amorphous InGaZnO4, O atom (bonded to 1 In, 1 Ga and 2 Zn; 2.89 Å from the defect) at interstitial H (charge -1; as a hydroxyl; nearest metals Ga at 2.4 Å, Ga at 2.5 Å, Ga at 2.7 Å, In at 2.8 Å and Ga at 2.9 Å) by HSE06 on r²SCAN geometries (remark: such values missed their lab check; a learned potential made the glass; it may ionize in a larger cell; metals trap two of the electrons, and in HSE06 such forms are almost never as stable as charge +1) -> electric quadrupole coupling constant C_Q of the O-17 nucleus -2.95 MHz